First-principles data

According to r²SCAN+rVV10, the reaction AlCl3 → AlCl2* + Cl* (dissociative adsorption) on bare Ge(100), with buckled dimers (p(2×2)) (1.28 nm² cell) has a zero-point energy correction to the adsorption energy before reaction of 0.03 eV and a difference in zero-point energy between the product and the separated reactants (product minus reactants) of 0.02 eV.
According to r²SCAN+rVV10, the reaction O-Ta(NtBu)(NEt2)2* + H2O → O-Ta(NtBu)(NEt2)(OH)* + HNEt2 (co-reactant's ligand exchange; following O-H* + Ta(NtBu)(NEt2)3 → O-Ta(NtBu)(NEt2)2* + HNEt2; the grafted Ta is bonded to one O and two OH of the surface) on α-Al2O3(0001) bearing 15.3 bridging OH per nm² (hydroxylated) (1.37 nm² surface cell) (remark: includes a rearrangement of the surface) has a zero-point energy correction to the adsorption energy before reaction of 0.10 eV.
At the r²SCAN+rVV10 level, the ligand transfer F* + CCl4 → Cl* + CFCl3, which hands Cl to a top Si atom (originally bonded to 3 O and 1 F) on α-cristobalite SiO2(101) with 4.9 F per nm² (1.63 nm² cell) shows a zero-point correction to the adsorption energy before reaction of 0.01 eV and a ZPE(separated products) − ZPE(separated reactants) of 0.01 eV.
At the r²SCAN+rVV10 level, the ligand transfer F* + SnCl2 → Cl* + SnFCl, which hands Cl to a top Li atom (originally bonded to 5 F) on (100) LiF (surface unit cell of 1.18 nm²) shows a zero-point correction to the adsorption energy before reaction of 0 eV.
At the r²SCAN+rVV10 level, the ligand transfer F* + Zn(C2H5)2 → C2H5* + ZnF(C2H5), which hands C2H5 to a top Al atom (originally bonded to 6 F) on α-AlF3(01-12), six-coordinated site (surface unit cell of 1.92 nm²) shows a zero-point correction to the adsorption energy before reaction of 0.03 eV and a ZPE(separated products) − ZPE(separated reactants) of 0.00 eV.
At the r²SCAN+rVV10 level, the reaction N-Zr(NH2)(NMe2)2* + NH3 → N-Zr(NH2)2(NMe2)* + HNMe2 (co-reactant's ligand exchange; following N-H* + Zr(NMe2)4 → N-Zr(NMe2)3* + HNMe2 and then N-Zr(NMe2)3* + NH3 → N-Zr(NH2)(NMe2)2* + HNMe2; the grafted Zr is bonded to one NH and one NH2 of the surface) on (0001) face of β-Si3N4 bearing 6.0 NH2 and 6.0 NH per 100 Å² (1.50 nm² surface cell) (remark: includes a rearrangement of the surface) shows a zero-point energy correction to the adsorption energy before reaction of 0.11 eV.
At the r²SCAN+rVV10 level, the reaction GeH4(g) → GeH3* + H* (dissociative adsorption) at two top atoms that face each other across a trough (bare Si and bare Si) on Si(110) with H termination away from the reaction site (surface cell area 1.25 nm²) shows a zero-point energy correction to the adsorption energy before reaction of 0.02 eV and a difference in zero-point energy between the product and the separated reactants (product minus reactants) of 0.05 eV.
At the r²SCAN+rVV10 level, the etch step CCl4(g) → CCl3 (on 3 Ni) + Cl (on 3 Ni), where the CCl3 is held only through its Cl, with no bond from its C to the surface (CCl4 breaking its C-Cl bond) on bare Ni(111) (0.83 nm² cell) shows a zero-point correction to the adsorption energy before reaction of -0.02 eV.
At the r²SCAN+rVV10 level, the reaction C3H8(g) → CH(CH3)2* + H* (dissociative adsorption; CH(CH3)2 goes to the In atom and H to the N atom) at two bonded surface atoms (bare In and bare N) on bare InN(10-10) (surface cell area 1.61 nm²) shows a zero-point energy correction to the adsorption energy before reaction of 0.02 eV and a difference in zero-point energy between the product and the separated reactants (product minus reactants) of 0.01 eV.
At the r²SCAN+rVV10 level, the reaction Si2Cl6 → SiCl3* + SiCl3* (dissociative adsorption; SiCl3 = trichlorosilyl) on bare InAs(110) (1.57 nm² cell) shows a zero-point energy correction to the adsorption energy before reaction of 0.00 eV and a difference in zero-point energy between the product and the separated reactants (product minus reactants) of 0.00 eV.
At the r²SCAN+rVV10 level, the reaction CoCp2 → Co(C5H5)* + C5H5* (dissociative adsorption) on bare Al(111) (1.10 nm² cell) shows a zero-point energy correction to the adsorption energy before reaction of 0.02 eV and a difference in zero-point energy between the product and the separated reactants (product minus reactants) of -0.01 eV.
At the r²SCAN+rVV10 level, the reaction H2O(g) + H* → OH* + H2(g) (exchange with a surface group; the molecule's H atom bonds to the surface group's H atom, and the rest of the molecule stays on the surface) at a surface Al atom on AlN(0001) with adsorbed H (75% H coverage of the top-layer atoms, lateral cell area 1.00 nm²) shows a zero-point energy correction to the adsorption energy before reaction of 0.11 eV and a ZPE contribution to the overall reaction energy, with reactants and products both at infinite separation of -0.09 eV.
According to r²SCAN+rVV10, the reaction O-H* + InMe3 → O-InMe2* + CH4 (first ligand exchange) on hydroxylated rutile-SnO2(110) carrying 4.7 terminal OH nm⁻² and 4.7 bridging OH nm⁻² (surface cell area 1.29 nm²) (remark: sensitive to the slab's thickness) has a zero-point energy correction to the adsorption energy before reaction of 0.03 eV.